cubic PtGeSe in P213 by HSE06 → calculated minimum direct band gap 1.56 eV